First-principles data

formula; space group; case; theory; result
Y₃GaTe₂; C2/m; -; GGA-PBEsol; "density 6.02 g/cm³; energy above competing phases 31 meV/atom; states at Fermi level 0.29 per eV per atom"
Ta₃CdP₂S₂; P-62m; -; r²SCAN; volume 18 Å³ per atom
NiP; Cmc21; (100) surface, no spin; r²SCAN; work function 5.2 eV
TlCoRhO₄; Pnma; -; r²SCAN; net moment 0.0 μB per atom